compound; space group; case; functional; lowest optical phonon at the zone centre (negative if imaginary) [cm⁻¹]
WMoS2Se2; P-6m2, No. 187; at 8 GPa; SevenNet-l3i5+D3(BJ) (machine-learned potential); 28.09
CdHg3STe3; Pmm2; +2.25% uniaxial strain along [100], other dimensions held; PET-OMAD-S (machine-learned potential); 17.55
WSeTe; -; two-dimensional structure; r²SCAN; 140.9
wurtzite cadmium sulfide; -; -2.4% uniaxial strain along [11-20]; DFT-LDA; 40.00
Ni2PAs; P-6m2, No. 187; +3% biaxial strain in the (0001) plane, other dimensions held; PET-OMAD-S (machine-learned potential); 98.69
Ba2PbSnO6; Fm-3m, No. 225; -; SevenNet-l3i5+D3(BJ) (machine-learned potential); -100.7
zinc-blende gallium arsenide; F-43m, No. 216; -1.6% biaxial strain in the (001) plane; PET-OMat-S (machine-learned potential); 256.9
HfZn2Ge; P4/mmm, No. 123; -; GGA-PBEsol; 108.8